Calculated properties

a learned potential, on a structure that the potential relaxed and DFT didn't gives SrH2B2O5 in P1 a volume by a learned potential, on a structure that it relaxed and DFT didn't of 8.84 Å³ per atom, a formation energy by a learned potential, on a structure that it relaxed and DFT didn't of -2.366 eV per atom and an energy above rivals by a learned potential, on a structure that it relaxed and DFT didn't of 134 meV per atom.